Au3AlGa2Se6 (space group C2/m, no. 12) by PET-OMat-S (machine-learned potential) (remark: doubtful: the cells may differ in a second way, such as a distortion that only some of them made, so their differences needn't come from the stated change) -> E_mix (ref. AuAlSe2 and AuGaSe2, both R-3m) 0.287 meV/atom